DFT results

ωB97M-V/SMD//B3LYP-D4 with no outer waters predicts that Rh(C<sub>3</sub>H<sub>4</sub>N<sub>2</sub>)(OH)(H<sub>2</sub>O)<sub>4</sub>²⁺ (aq) (octahedral, singlet, ligand bound by 1 ring N, protonated at ring N; ligand, in any protonation state: pyrazole) has an intrinsic atomic orbital partial charge on rhodium of 1.35 e, an intrinsic atomic orbital charge on the pyrazole ligand of 0.32 e, a mean IAO partial charge on the H₂O ligands of 0.21 e, an IAO partial charge of the OH ligand of -0.51 e and an IAO charge on the most positive H of 0.450 e.